Simulation summary

PET-OMat-S (machine-learned potential) predicts that Nb2CuRh in C2/m, #12 has a bulk modulus of 190 GPa.

SevenNet-l3i5 (machine-learned potential) predicts that Ti4C2GeAl in P-6m2, #187 has a bulk modulus of 137 GPa.

MACE-MPA-0 (machine-learned potential) gives NbHf2SiC4 in P3m1, #156 a bulk modulus of 140 GPa.

DFT (PBEsol) predicts that CuAlSTe in I212121, #24 has a bulk modulus of 70 GPa.

DFT (PBEsol) predicts that Ni8Ga in I4/mmm, #139 has a bulk modulus of 220 GPa.

MACE-MPA-0 (machine-learned potential) gives Pd2Ni4AgAuSn4 in Immm a bulk modulus of 96 GPa.

SevenNet-l3i5 (machine-learned potential) gives SrYAlGa3 in R3m, #160 a bulk modulus of 61 GPa.

HSE06 hybrid DFT predicts that Zr2Ge in P4/nmm, #129 has a bulk modulus of 121 GPa.

DFT (PBEsol) gives Ba2SrHf2O7 in I4/mmm, #139 a bulk modulus of 135 GPa.

DFT (PBEsol) gives Ti2NAs in P63/mmc a bulk modulus of 195 GPa.

DFT (PBEsol) predicts that SrSnC in P4/nmm, #129 has a bulk modulus of 53 GPa.

EAM (force field) predicts that Ta2W5 in R-3m, #166 has a bulk modulus of 269 GPa.

PET-MAD-S 1.6 (machine-learned potential) gives MgCd2Be2Te5 in I-4m2, #119 a bulk modulus of 44 GPa.

rVV10 gives V2CrS6 in P-31m a bulk modulus of 44 GPa.

HSE06 hybrid DFT predicts that Li3HfZr2Se6 in P-31m, #162 has a bulk modulus of 57 GPa.

vdW-DF2 predicts that Zn2Si in Fm-3m, #225 has a bulk modulus of 43 GPa.

PET-MAD-S 1.6 (machine-learned potential) predicts that Ca2OPo in P4/nmm, #129 has a bulk modulus of 54 GPa.

HSE06 hybrid DFT predicts that CaFe2Si2N in I4/mmm, #139 has a bulk modulus of 109 GPa.

PET-OMAD-S (machine-learned potential) predicts that Sc6Ga2N in Fm-3m, #225 has a bulk modulus of 80 GPa.

MACE-MPA-0 (machine-learned potential) gives MgRuO4 in P2/c a bulk modulus of 114 GPa.

DFT (PBEsol) predicts that Ag3In2GaTe6 in C2 has a bulk modulus of 46 GPa.

SOGGA gives KTlPb2Br6 in R3, #146 a bulk modulus of 20 GPa.

HSE06 hybrid DFT gives CaAg2In in P4/mmm, #123 a bulk modulus of 49 GPa.

DFT (PBEsol) predicts that MoZr2TiN4 in Cmmm, #65 has a bulk modulus of 293 GPa.